Calculated properties

Q: What does HSE give for tetragonal CsH₂K₄RbTe₂ (I4/mmm, no. 139) (uniaxial strain ∥ [110]: -3%)?
A: The computed bandgap is 3.14 eV.

Q: What does r²SCAN give for NiAs-type aluminium phosphide?
A: The volume per atom is 16.0 Å3/atom.

Task: estimate the GGA-PBEsol result for tetragonal AsRbSr (P4/nmm, no. 129) (remark: doubtful).
Answer: ⟨ε∞⟩ 6.171 and n∞ (orientational average) 2.484

Q: What does PBEsol+DMFT give for hexagonal CoS₃Ti₂ (P6₃22, no. 182) (remark: not the ground state)?
A: The computed bandgap is 0.00 eV.

Task: estimate the PBEsol+SOC result for orthorhombic CoFe₂Sn₃ (Cmmm, no. 65).
Answer: maximum on-site orbital magnetic moment (absolute value) 0.086 μ_B

Task: estimate the HSE result for orthorhombic SSnTe (I2₁2₁2₁, no. 24).
Answer: lowest zone-centre optic mode frequency (negative when imaginary) 19.34 cm-1

Q: What does GGA-PBEsol give for InGa3P2Bi2 (Amm2)?
A: The volume per atom is 26.8 Å3/atom.

Task: estimate the HSE result for rhombohedral AlAs₃Ga₃P (R3m, no. 160) (at 4 gigapascals).
Answer: volumetric strain -4.607 %

Task: estimate the r2SCAN+rVV10 result for orthorhombic Ge₂IrMnY (F222, no. 22).
Answer: magnetization M 0.70 μB/atom

Task: estimate the HSE result for orthorhombic Au₂InSnSr (Imm2, no. 44).
Answer: volume per atom 25.3 Å3/atom

Task: estimate the GGA-PBEsol result for cubic Er₃InO (Pm3̄m, no. 221) (remark: doubtful).
Answer: density of states N(E) averaged over approximately EF ± 0.2 eV 2.602 states/eV per atom

Q: What does LDA give for Na2AlGaS4 (I-4)?
A: The volume per atom is 21.4 Å3/atom.